Calculated properties

Sn17Ge2 (space group P1), no spin / r2SCAN / density: 5.30 g/cm³
tungsten aluminum boride (space group Cmcm) / r2SCAN / density: 10.64 g/cm³ / energy above competing phases: -20 meV/atom / cohesive energy: 6.24 eV/atom / states at Fermi level: 0.19 per eV per atom
Ti4GaN2 (space group Cmcm) / r2SCAN / density: 5.56 g/cm³ / energy above competing phases: 31 meV/atom / cohesive energy: 5.83 eV/atom / states at Fermi level: 0.43 per eV per atom
Li2BC9 (space group Amm2) / r2SCAN / density: 2.15 g/cm³ / energy above competing phases: 5 meV/atom / cohesive energy: 6.61 eV/atom / states at Fermi level: 0.13 per eV per atom
CaYTe2 (space group P4/nmm) / r2SCAN / density: 5.22 g/cm³ / energy above competing phases: 22 meV/atom / cohesive energy: 4.40 eV/atom / states at Fermi level: 0.31 per eV per atom
Ti3CdN (space group Pm-3m) / PBEsol / density: 6.34 g/cm³ / energy above competing phases: -4 meV/atom / states at Fermi level: 0.92 per eV per atom
In2NaN2 (space group R-3m) / r²SCAN+rVV10 / density: 5.64 g/cm³ / energy above competing phases: 169 meV/atom / cohesive energy: 3.22 eV/atom
Ta6Be2MgO11 (space group P-3m1) / r2SCAN / density: 10.07 g/cm³ / energy above competing phases: 94 meV/atom / cohesive energy: 6.95 eV/atom
ZrBa4N4 (space group P-1) / r2SCAN / density: 5.69 g/cm³ / energy above competing phases: 20 meV/atom / cohesive energy: 4.68 eV/atom
Nb3TiAg8Sr3O13 (space group P4/nmm) / r²SCAN+rVV10 / density: 6.92 g/cm³ / energy above competing phases: 63 meV/atom / cohesive energy: 5.57 eV/atom / states at Fermi level: 0.12 per eV per atom
silicon dioxide (space group I-42d) / r2SCAN / density: 2.37 g/cm³ / energy above competing phases: 26 meV/atom [measured: SiO2 (amorphous, fused quartz fiber): density = 2.2 g/cm³]
Nb3SnK2O8F (space group Cm) / r2SCAN / density: 5.17 g/cm³ / energy above competing phases: 113 meV/atom / cohesive energy: 5.77 eV/atom / states at Fermi level: 0.26 per eV per atom
Mn5GeO12 (space group Cmmm) / r2SCAN / density: 5.41 g/cm³ / energy above competing phases: 3 meV/atom / cohesive energy: 4.98 eV/atom
Y5Ge2Te2 (space group Cmce) / r²SCAN+rVV10 / density: 5.99 g/cm³ / energy above competing phases: 66 meV/atom / cohesive energy: 5.10 eV/atom / states at Fermi level: 0.76 per eV per atom
Ni2Co3Fe3 (space group P4mm) / r2SCAN / density: 8.54 g/cm³ / energy above competing phases: 52 meV/atom / cohesive energy: 4.81 eV/atom / states at Fermi level: 0.47 per eV per atom
InMg3B5 (space group P-3m1) / r2SCAN / density: 3.77 g/cm³ / energy above competing phases: 25 meV/atom / cohesive energy: 4.42 eV/atom / states at Fermi level: 0.23 per eV per atom